Calculated properties

r2SCAN meta-GGA gives Mg3AsI3 in P-3m1, no. 164 a ΔEf of -1.06 eV/atom.